Calculated properties

r2SCAN predicts that a sheet of CrCo3S4Br4 has a largest atomic spin magnetic moment of 2.936 μ_B.
In the lab, BN (cubic, F-43m) shows an electron affinity of -0.3 eV. PBEsol predicts that the (110) facet of boron nitride (BN) (space group #216) (3.8-Å-thick slab) has a conduction band minimum below the vacuum level of 5.87 eV.
r2SCAN gives the (11-20) surface of TiAlN2 (space group P3m1) (9.5 Å film) a DOS within ~0.2 eV of E_F of 0.304 states/eV per atom.
r2SCAN predicts that substitutional Ti on the Ta site (TiTa) in ordered Ta0.2Nb0.8N (space group #187) (1 out of 4) has a substitution energy of -0.47 eV.
PBEsol gives SrPtSi (001) (space group #198) (9.7-Å-thick slab) a ⟨d_NN⟩ of 2.569 Å, a slab thickness d between the centres of the outermost atoms of 8.360 Å and a closest atom–atom distance of 2.281 Å.
PBEsol predicts that ScAlIn2O6 (space group #146) has a lattice constant a of 5.280 Å, a lattice constant c of 14.06 Å, a ρ_calc of 5.835 g/cm^3, a ⟨d_NN⟩ of 1.987 Å, an average distance d_avg from In to the 6 nearest atoms of 2.196 Å and an average distance d_avg from Al to the 6 nearest atoms of 1.946 Å.
LDA predicts that a sheet of PdTa2N3Br3 (space group #8) (layer count 1) has a cleavage energy of 0.31 J/m2.
r2SCAN gives Ag3AuHg4Te4I4 (space group #6) (remark: doubtful: it includes the strain energy of another functional's geometry) a mixing enthalpy with respect to Pmma AgHgTeI and Pmma AuHgTeI of 3.540 meV atom⁻¹.
Experimentally, In0.5Al0.5N (alloy, wurtzite, P63mc) has an optical gap of 2.56 eV (film, sputtered on sapphire, degenerate n-type 10^20-10^21 cm-3, Burstein-Moss shifted). HSE06@PBE predicts that ordered In0.5Al0.5N (11-20) (space group #160) (6.6-Å-thick slab) has a calculated minimum vertical band gap of 2.158 eV.
PBE predicts that La6AlAs (space group #123) has a lattice constant a of 4.922 Å, a lattice constant c of 9.863 Å, a ρ_calc of 6.501 g/cm^3, a ⟨d_NN⟩ of 3.454 Å and an average distance d_avg from Al to the 12 nearest atoms of 3.508 Å.
r2SCAN predicts that a neutral O vacancy (next to 1 Al and 2 Sc) in ScAl3O6 (space group Cm) (30-atom cell) has a mean outward relaxation of the nearest neighbours around the defect of -0.113 Å and a max. displacement of host atoms of 0.173 Å.
PET-OMat-S (machine-learned potential) gives ordered Cd0.2Hg0.4Zn0.4Te (space group #8) a ΔE_f of -0.34 eV/atom.